First-principles data

Cr₂(SO₄)₃ (R-3) was studied in r²SCAN+U, where its axial strain ε_a (%) at a volume strain of 1% equals 0.37 and its per cent change in c-axis length for a unit-cell volume change of 1 per cent equals 0.26. PrCrGe₃ (P6₃/mmc) was studied in r2SCAN, where its axial strain ε_a (%) at a volume strain of 1% equals 0.26 and its per cent change in c-axis length for a unit-cell volume change of 1 per cent equals 0.48. fct FePt was studied in r2SCAN, where its axial strain ε_a (%) at a volume strain of 1% equals 0.34 and its per cent change in c-axis length for a unit-cell volume change of 1 per cent equals 0.33. BiFeO3 (P4mm) was studied in r²SCAN+U, where its axial strain ε_a (%) at a volume strain of 1% equals 0.18 and its per cent change in c-axis length for a unit-cell volume change of 1 per cent equals 0.63.